GGA-PBEsol run on CdZnTe2 in P3m1, (11-20) surface, 11.0 Å film finished: surface energy σ = 0.23 J m-2